Computed values

Within TASK, near-interfacial O_i defect in an a-HfO2/a-In2O3 stack (host a-HfO2, depth from interface 1: 3.1 Å, bonded neighbors: 3 Hf at q = 0, 3 Hf at q = -2) (remark: one site in one model; shallow levels aren't counted; includes a wider rearrangement of the stack; the defect moves or rebonds away from this site; its depth differs with its charge) is found to have a lowest-formation-energy charge state with the Fermi level at the valence band edge of amorphous In2O3 of 0.00 e and a most stable charge state when EF lies at the CBM of a-In2O3 of -2 e.